When RbH2PO3S (space group Cm) is calculated with PBEsol, the mean electron effective mass is 0.44 electron masses.
We ran HSE12s on BeCd<sub>3</sub>Te<sub>4</sub> (space group P-43m) and found that its calculated band gap is 2.08 eV.